RuTi [Pm-3m], vacancy-mediated migration of osmium, occupying the Ti lattice site, associated with a missing Ti atom | DFT (r2SCAN) (remark: this method missed its lab check; may not be converged with the cell's size; an upper bound) | activation energy of diffusion at a fixed vacancy concentration 2.64 eV
V2AlC [P63/mmc], vacancy-mediated migration of gold, occupying the Al lattice site, associated with a missing Al atom | optB86b-vdW on r2SCAN geometries (remark: the same calculation in r2SCAN missed its lab check) | activation energy of diffusion at a fixed vacancy concentration 0.71 eV